Simulation summary

Si(100)-(2×1), with one F on each dimer atom, etch step F2(g) → F (on a further Si) + F (on the site's neighbour Ge and the site's own Si), with the surface's Ge-Si (the named bond) parted (the first reaction of F2 near the Si-Ge back bond of (*Ge)2(*GeF)SiF; Ge in place of three of the site's Si neighbours), 1.18 nm² cell
functional: HSE06-D3(BJ)//r2SCAN+rVV10
remark: not checked against measurements
adsorption energy before reaction (negative if bound): 0.00 eV
reaction energy (from the separated reactants to the product): -5.52 eV

amorphous SiO2 with 4.1 OH per nm², etch step (*O)2SiF2 + SF4(g) → (*O)SiF3 + *OSF3 (SF4 breaking the Si-O back bond; once the site has reacted with 1 HF), at the Si that starts bonded to F at 1.57, F at 1.58, O at 1.59 and O at 1.61 Å, whose 1.61 Å bond breaks, 1.45 nm² cell
functional: HSE06-D3(BJ)//r2SCAN+rVV10
remark: not checked against measurements; one patch of a glass that a learned potential made; one site of one small amorphous model; the surface is metastable, as it has a lower form
adsorption energy before reaction (negative if bound): -0.58 eV
reaction energy (from the separated reactants to the product): -0.27 eV
reaction energy (from the separated reactants to the product, at the best site found): -0.73 eV

germanium (100)-(2×1) with a single chlorine on each dimer atom, etch step (*Ge)GeCl3 + F(g) → *Ge• + GeCl3F(g) (F• breaking the last Ge-Ge back bond; once the site has reacted with 2 Cl2), lateral cell area of 1.28 nm²
functional: HSE06-D3(BJ)//r2SCAN+rVV10
remark: not checked against measurements; includes the strain of a crowded layer
adsorption energy before reaction (negative if bound): -0.39 eV
reaction energy (from the separated reactants to the separated products): -4.26 eV
reaction energy (from the separated reactants to the adsorbed products, before desorption): -4.67 eV
desorption energy of the gaseous product: 0.41 eV

β-Si3N4(0001) surface with 6.0 NH2 groups and 6.0 NH groups per nm², etch step (*N)SiF3 + H2S(g) → *NH + SiF3(SH)(g) (H2S breaking the last Si-N back bond; once the site has reacted with 2 HF; the site also has a dative bond), periodic slab with a lateral area of 1.50 nm²
functional: HSE06-D3(BJ)//r2SCAN+rVV10
remark: not checked against measurements; the reference surface relaxed to a lower form
adsorption energy before reaction (negative if bound): -0.40 eV